Calculated properties

- surface step MoO(OH)* + H* → MoO* + H₂O* on the (111) face of molybdenum: rev-vdW-DF2 (remark: this method missed its lab check; the saddle is only one stage's, and another may be higher; DFT didn't follow the whole path) activation energy Ea (reference: reactants adsorbed separately) 1.94 eV
- hydrogenation of the surface acac ligand to Hacac* by CH₃OH*, leaving CH₃O*, on Ru(101̄5), Hacac: acetylacetone (enol), acac: acetylacetonate: r2SCAN+rVV10//rev-vdW-DF2 (remark: the same calculation in rev-vdW-DF2 missed its lab check; a lower minimum lies just before the saddle) activation energy Ea (reference: reactants adsorbed separately) 0.35 eV